First-principles data

crystal	symmetry	method	remark	E_mix (ref. BAlAsSb and BAlPSb, both R3m) [meV/atom]
B₂Al₂AsPSb₂	R3m, No. 160	DFT (PBEsol)	doubtful: the cell and its end members may not have kept one structure	2.322